Simulation summary

| compound | space group | case | functional | remark | result | experimental value |
|---|---|---|---|---|---|---|
| pyrochlore yttrium dititanate | - | - | r2SCAN meta-GGA | - | theoretical band gap 3.28 eV | - |
| KTlZrF8 | C2/c | (100) surface | r2SCAN meta-GGA | - | ionisation energy 9.63 eV | - |
| covellite cupric sulfide | - | (21-30)-oriented surface | r2SCAN meta-GGA | - | surface energy 0.52 J m⁻² | - |
| triclinic Na2CuS2O8 | No. 2 | - | r2SCAN+U+rVV10 | the magnetic order is undecided | maximum atomic magnetic moment μ_max 0.72 μ_B; magnetization 0.07 T; lowest energy among non-FM spin configurations, referenced to FM 0.0 meV per magnetic atom | - |
| RhPd5 | P-3m1 | (01-12) surface | r2SCAN meta-GGA | - | work function Φ 5.13 eV | - |
| orthorhombic tetraindium triselenide | No. 58 | - | r2SCAN+rVV10 | - | calculated density 5.96 g/cm^3; E_hull (compound itself excluded from the hull) 9 meV per atom; cohesive energy per atom 3.22 eV atom⁻¹ | - |
| trigonal Zr12Mg3O2 | No. 165 | - | r2SCAN meta-GGA | - | magnetic moment per atom 0.00 Bohr magnetons per atom | - |
| rhombohedral Cd2Ca3As2Se2 | No. 166 | - | r2SCAN meta-GGA | - | heat of formation -1.44 eV atom⁻¹ | - |
| tetragonal BeZnGe2N4 | No. 82 | - | HSE06 hybrid DFT | - | theoretical band gap 3.83 eV | - |
| NaCl-type scandium monophosphide | - | - | r2SCAN+rVV10 | - | calculated density 3.38 g/cm^3; E_hull (compound itself excluded from the hull) -273 meV per atom; cohesive energy per atom 5.59 eV atom⁻¹; electronic density of states at the Fermi level N(E_F) 0.10 per eV per atom | density 3.365 g/cm³ (NaCl type, powder, x-ray density), cohesive energy 1062 kJ/mol (heats of formation) |
| BaSn2Te2 | P-3m1 | - | HSE06 hybrid DFT | - | theoretical band gap 0.00 eV | - |
| monoclinic Cu2SiSe3 | No. 9 | - | r2SCAN+rVV10 | - | V/N 20.4 Å^3/atom | - |